r2SCAN+U+rVV10 and HSE06 run on lepidocrocite (iron(III) oxyhydroxide) (space group #36) finished: static k value = 13.4 [observed: FeO(OH) (goethite, Pnma): static permittivity 11.7 (average value, mineral powder)]
r2SCAN+U and HSE06 run on F7MnRb3 (space group #127) finished: static k value = 7.5